DFT results

[r²SCAN] rhombohedral Co3Ga3Ge in R-3m: mean Bader basin volume (Co) = 12.2 Å³, mean Bader basin volume (Ga) = 13.0 Å³, mean Bader basin volume (Ge) = 15.2 Å³
[r²SCAN] Ba2Ge3Si in Fmmm: mean Bader basin volume (Ba) = 28.3 Å³, mean Bader basin volume (Ge) = 28.6 Å³, mean Bader basin volume (Si) = 25.3 Å³
[r²SCAN] Ti3VGa2C2 in P3m1: mean Bader basin volume (Ti) = 9.5 Å³, mean Bader basin volume (V) = 9.9 Å³, mean Bader basin volume (Ga) = 20.8 Å³, mean Bader basin volume (C) = 12.4 Å³
[r²SCAN] monoclinic Ba8PtAg2Au in P2/m: mean Bader basin volume (Ba) = 45.8 Å³, mean Bader basin volume (Pt) = 51.4 Å³, mean Bader basin volume (Ag) = 57.4 Å³, mean Bader basin volume (Au) = 56.9 Å³
[r2SCAN+U+rVV10] triclinic Na2InVBr6 in P1: mean Bader basin volume (Na) = 9.6 Å³, mean Bader basin volume (In) = 29.6 Å³, mean Bader basin volume (V) = 10.6 Å³, mean Bader basin volume (Br) = 38.8 Å³
[r²SCAN] orthorhombic LaNbNi2Sn2 in Pmn2_1: mean Bader basin volume (La) = 22.3 Å³, mean Bader basin volume (Nb) = 16.6 Å³, mean Bader basin volume (Ni) = 17.2 Å³, mean Bader basin volume (Sn) = 26.1 Å³
[r2SCAN+rVV10] triclinic C22H26Cd2N8O18 in P-1: mean Bader basin volume (Cd) = 15.1 Å³, mean Bader basin volume (C) = 8.6 Å³, mean Bader basin volume (O) = 17.3 Å³, mean Bader basin volume (N) = 11.3 Å³, mean Bader basin volume (H) = 4.0 Å³
[r²SCAN] orthorhombic Nb14WRh in Cmmm: mean Bader basin volume (Nb) = 17.1 Å³, mean Bader basin volume (W) = 20.5 Å³, mean Bader basin volume (Rh) = 20.4 Å³
[r2SCAN+U] graftonite-type ferrous phosphate: mean Bader basin volume (Fe) = 11.0 Å³, mean Bader basin volume (P) = 2.7 Å³, mean Bader basin volume (O) = 14.1 Å³
[r2SCAN+rVV10] rhombohedral Y8Bi3Te4Se in R-3m: mean Bader basin volume (Y) = 17.2 Å³, mean Bader basin volume (Bi) = 42.9 Å³, mean Bader basin volume (Te) = 41.4 Å³, mean Bader basin volume (Se) = 34.0 Å³
[r²SCAN] tetragonal Sc2Mg2Cu2AgZn in P-4m2: mean Bader basin volume (Sc) = 11.8 Å³, mean Bader basin volume (Mg) = 6.1 Å³, mean Bader basin volume (Cu) = 24.0 Å³, mean Bader basin volume (Ag) = 27.8 Å³, mean Bader basin volume (Zn) = 25.2 Å³
[r²SCAN] cubic Pr6Mg23C in Fm-3m: mean Bader basin volume (Pr) = 27.3 Å³, mean Bader basin volume (Mg) = 24.7 Å³, mean Bader basin volume (C) = 20.4 Å³